DFT results

With hybrid DFT (HSE06), we obtain for La₅AgS₈ (space group I-4) (ε_biax = +1.6% in the (100) plane, all other strains zero) an electron band mass of 0.77 m₀.
Calculations on Sn₂Zn₂TeSSe₂ (space group P3m1) with DFT (LDA) (remark: doubtful: it includes the strain energy of another functional's geometry) yield a formation energy from the elements of -0.29 eV per atom.
Calculations on NbWRu₂Rh₂ (space group Imm2) with SevenNet-0 (machine-learned potential) yield a formation energy from the elements of -0.12 eV per atom.
With TM, we obtain for V2MoO6 (space group P-31m) (+1.2% biaxial strain in the (0001) plane) a calculated energy gap of 0.00 eV.
Calculations on CoNi₅Si₃ (space group Amm2) with DFT-PBEsol yield a DOS near E_F (about ±0.2 eV) of 0.500 states/eV per atom.
Calculations on ZrFeCoGa (space group F-43m) with DFT (LDA) yield a V/N of 12.9 Å³/atom.
With DFT-PBEsol, we obtain for NaLaTi₂O₆ (space group R3) (remark: doubtful) an electron band mass of 0.85 m₀.
Calculations on CuMoO₄ (space group P4/nbm) with PET-OMat-S (machine-learned potential) yield a lowest Γ-point phonon frequency excluding acoustic modes (imaginary reported as negative) of -206.5 cm^-1.
Calculations on VRhCoIr (space group Pmmm) (-0.8% biaxial strain in the (001) plane) with DFT (r2SCAN) yield a DOS near E_F (about ±0.2 eV) of 0.528 states/eV per atom, a mean magnitude of the group velocity on the Fermi surface of 4.522 10⁵ m/s, a strain-induced change in total energy of 2.725 meV per atom and an average in-plane stress (tensile positive) of -4.368 GPa.
Calculations on Pb₃ZnS₄ (space group R-3m) with DFT (r2SCAN) yield a directional harmonic mean hole mass ⟨1/m_h*⟩⁻¹ of 0.206 m₀.
Calculations on vacancy-ordered double perovskite K₂SnI₆ (space group Fm-3m) with SCAN (remark: doubtful: it includes the strain energy of another functional's geometry) yield a formation energy from the elements of -1.08 eV per atom.
With BEEF-vdW, we obtain for La₆Sn₃O₂ (space group I4/mmm) a formation energy from the elements of -1.53 eV per atom.